Simulation summary

Calculations on substitutional Cd (Cd_{Si}) in Si (charge +1, spin 3/2, about Td symmetry, nucleus: Si with 4 Si at 2.35 Å, 7.72 Å from the atom with the most spin, mean of 12 alike) with PBEsol on HSE06 geometries yield a Voronoi atomic spin population ρ of 0.017 electrons.